{"compound": "amorphous Ga-Zn oxide (Ga:Zn = 1:5)", "system": "Zn atom (bonded to 4 O; 3.94 Å from the defect) at an O vacancy with one H 2.8 Å away (charge -1; as H on metal; the missing O was bonded to 1 Ga and 2 Zn; the metals nearest to the vacant site are Zn at 1.5 Å, Ga at 1.6 Å, Zn at 1.9 Å, Zn at 3.2 Å and Zn at 3.5 Å)", "method": "LAK on r²SCAN geometries", "remark": "such values missed their lab check; a learned potential made the glass; metals trap two of the electrons, and in HSE06 such forms are almost never as stable as charge +1; the sign means little, as η is near 1", "nuclear quadrupole coupling constant C_Q of ⁶⁷Zn [MHz]": 21.4}
{"compound": "amorphous Ga-Zn-O with Ga:Zn = 1:2", "system": "Zn atom (bonded to 4 O; 3.08 Å from the defect) at interstitial H (charge -1; as H on metal; nearest metals Zn at 1.7 Å, Ga at 1.7 Å, Ga at 2.7 Å, Zn at 2.8 Å and Zn at 3.1 Å)", "method": "HSE06 on r²SCAN geometries", "remark": "such values missed their lab check; a learned potential made the glass; usually not the lowest form at this charge", "nuclear quadrupole coupling constant C_Q of ⁶⁷Zn [MHz]": 26.0}
{"compound": "amorphous In-Ga-Zn-O (In:Ga:Zn = 2:1:3)", "system": "Zn atom (bonded to 4 O; to 5 O without the defect; 2.18 Å from the defect) at an O vacancy with two H 3.6 and 3.9 Å away (charge +2; as one H on metal and a hydroxyl; the missing O was bonded to 1 In and 3 Zn; the metals nearest to the vacant site are Zn at 1.7 Å, Zn at 2.2 Å, Zn at 2.2 Å, In at 2.5 Å and Zn at 3.0 Å)", "method": "DFT-r2SCAN", "remark": "such values missed their lab check; a learned potential made the glass", "nuclear quadrupole coupling constant C_Q of ⁶⁷Zn [MHz]": -18.3, "asymmetry parameter η of the electric field gradient tensor": 0.64}
{"compound": "amorphous In-Zn oxide (In:Zn = 1:5)", "system": "Zn atom (bonded to 4 O; 2.49 Å from the defect) at interstitial H (charge -1; as a hydroxyl; nearest metals Zn at 2.5 Å, Zn at 2.5 Å, Zn at 2.6 Å, Zn at 2.7 Å and In at 2.9 Å)", "method": "HSE06 on r²SCAN geometries", "remark": "such values missed their lab check; a learned potential made the glass; it may ionize in a larger cell; metals trap two of the electrons, and in HSE06 such forms are almost never as stable as charge +1; includes a lasting rearrangement of the glass", "nuclear quadrupole coupling constant C_Q of ⁶⁷Zn [MHz]": -21.7}
{"compound": "amorphous In-Zn-O with In:Zn = 1:2", "system": "Zn atom (bonded to 4 O; 3.96 Å from the defect) at an O vacancy holding one H (charge -1; as H on metal; the missing O was bonded to 2 In and 2 Zn; nearest metals Zn at 1.9 Å, In at 1.9 Å, Zn at 2.4 Å, In at 2.6 Å and Zn at 3.0 Å)", "method": "HSE06 on r²SCAN geometries", "remark": "such values missed their lab check; a learned potential made the glass; it may ionize in a larger cell; metals trap two of the electrons, and in HSE06 such forms are almost never as stable as charge +1", "nuclear quadrupole coupling constant C_Q of ⁶⁷Zn [MHz]": 25.0}